First-principles data

r2SCAN gives SiGe (P63mc, no. 186) a V/N of 21 Å3/atom. PBE predicts that the (11-20) facet of TaTiC2 (R-3m, no. 166) (7.8-Å-thick slab) has a mean nearest-neighbour (NN) spacing of 2.127 angstrom, an extent of the slab's atomic coordinates along the surface normal of 6.220 angstrom and a min. internuclear distance of 2.050 angstrom. PET-MAD-S 1.6 (machine-learned potential) gives the (10-10) surface of Be2GaTi3 (P-3m1) (11.0 Å film) a γ_surf of 2.2 J/m^2. HSE06@PBE gives the (11-20) facet of 2H-gallium monophosphide (7.8-Å-thick slab) an EA of 3.5 eV. When GaP (F-43m) is measured, the electron affinity is 4 eV (300 K). HSE06@PBE predicts that the (11-20) facet of wurtzite cadmium(II) telluride (P63mc, no. 186) (7.0-Å-thick slab) has a VBM depth below vacuum of 5.9 eV. As measured, CdTe (F-43m) has an ionisation energy of 5.8 eV. LDA predicts that the (010) facet of WCoP (Pnma, no. 62) (5.6-Å-thick slab) has a density of states within about 0.2 eV of the Fermi energy of 0.943 states/eV per atom. PBEsol predicts that MoW2Si3Ge3 (C2, no. 5) (remark: doubtful: it includes the strain energy of another functional's geometry) has a ΔE_mix vs. C222 W2MoSi6 and C222 W2MoGe6 of 29.04 meV atom⁻¹. PBE predicts that the (0001) facet of beta-tritin tetranitride (5.2-Å-thick slab) has a WF of 5.7 eV. PBEsol gives a phosphorus-for-sulfur substitution in MnCs2S2 (Ibam, no. 72) (25% P doping) a total spin moment per cell of 9 Bohr magnetons and a maximum atom-resolved spin moment of 3.826 Bohr magnetons. PBEsol gives Mo3W2N5 (P-6m2, no. 187) a lattice parameter a of 2.845 angstrom and a unit-cell parameter c of 14.26 angstrom. PBE+SOC predicts that the (010) surface of Ta2AsP (Imm2) (6.8 Å film) has a density of states within about 0.2 eV of the Fermi energy of 0.536 states/eV per atom. revPBE predicts that the (111) facet of AgAl3 (Pm-3m, no. 221) (4.7-Å-thick slab) has a density of states within about 0.2 eV of the Fermi energy of 0.646 states/eV per atom. rev-vdW-DF2 predicts that a neutral carbon-on-germanium antisite (site 1 of 3) in 6H-germanium carbide (C-rich environment, 36 atoms per supercell) (remark: doubtful: it includes the strain energy of another functional's geometry) has an E_f of 3.3 eV. PBE predicts that the (110) surface of NbMn2Al (Fm-3m) (4.2 Å film) has a magnetization M of 0.9 μB per atom. PBEsol gives WNb3O8 (C2/m, no. 12) a V/N of 11 Å3/atom. LDA predicts that the (10-10) surface of ScInN2 (R-3m) (4.7 Å film) has a WF of 3.7 eV. PBE gives a boron-for-nitrogen substitution (site 3 of 3) in Zr4HfN5 (R-3m, no. 166) (20% B doping) a density of states within about 0.4 eV of the Fermi energy of 0.342 states/eV per atom. HSE06@PBE gives the (001) surface of rock-salt SrS (Fm-3m) (12.0 Å film) a VBM depth below vacuum of 5.3 eV. PBEsol predicts that the (11-20) facet of Al2NP (R3m, no. 160) (5.2-Å-thick slab) has a γ_surf of 0.9 J/m^2. r²SCAN+D3(BJ) predicts that a sheet of Bi2Sb2SeTe5 (C2/m) (2 layers) has an EA of 4.5 eV. r2SCAN predicts that Ni2PAs (P-6m2, no. 187) (remark: doubtful: it includes the strain energy of another functional's geometry) has a formation energy of -0.3 eV atom⁻¹. HSE06@PBE gives Bi3SbSeS2Te3 (Cm, no. 8) a computed electronic band gap of 0.9 eV. LDA gives Ca6As3BrCl2 (P31m, no. 157) (remark: doubtful: it includes the strain energy of another functional's geometry) a formation energy of -1.7 eV atom⁻¹. PBEsol predicts that the (001) facet of Al2SiO5 (Cmcm, no. 63) (13.6-Å-thick slab) has a γ_surf of 1.6 J/m^2. MACE-MPA-0 (machine-learned potential) gives Al2GaInO6 (R3, no. 146) a polycrystalline shear wave velocity of 4.203 km/s and a θ_D from elastic constants of 647.8 K. LDA gives LaH3O3 (P63/m, no. 176) a formation energy of -2.3 eV atom⁻¹. When it is measured, the formation enthalpy is -1410 kJ/mol (298.15 K). MS2 predicts that a lanthanum-for-calcium substitution in CaNa2OF2 (P4/mmm, no. 123) (at a (001) biaxial strain of +1% (ordered structure's axes), site fraction 1/4) (remark: doubtful) has a total spin moment per cell of 0.344 Bohr magnetons and a maximum atom-resolved spin moment of 0.005 Bohr magnetons. PBE+D3(BJ) predicts that a two-dimensional structure of BiSbTe3 (R3m, no. 160) (2L) (remark: doubtful) has an EA of 4.4 eV. LDA predicts that the (11-20) facet of ZnMgSSe (P3m1, no. 156) (4.0-Å-thick slab) has a VBM depth below vacuum of 6.6 eV. HSE06@PBE predicts that Al2YLaO6 (R32, no. 155) has a computed electronic band gap of 6.7 eV. PBEsol+D3 predicts that the (11-20) facet of B4 magnesium selenide (6.3-Å-thick slab) (remark: doubtful: it includes the strain energy of another functional's geometry) has a γ_surf of 0.6 J/m^2. rSCAN gives the (11-20) facet of Li5NaP2 (P3m1, no. 156) (10.8-Å-thick slab) an EA of 2.1 eV.